Calculated properties

compound & space group & system & theory & result \\
\hline
CTaV & P-3m1 & - & r²SCAN & cell parameter a 3.022 angstrom; c lattice constant 9.415 angstrom \\
Sb2Te3 & - & 2D form & r²SCAN & E_vac − E_VBM 5.18 eV \\
Pb3S2Se & P-3m1 & - & GGA-PBEsol & cell parameter a 4.215 angstrom; c lattice constant 20.66 angstrom \\
CNZr2 & R-3m & O on the N site, 1 in every 7 substituted & GGA-PBEsol & substitutional energy -1.85 eV \\